Calculated properties

Calculations on the (100) surface of Mg2Au3Zn in P4/mmm (ending in 3 Au over Mg2Zn) with r2SCAN yield a work function Φ of 4.76 eV.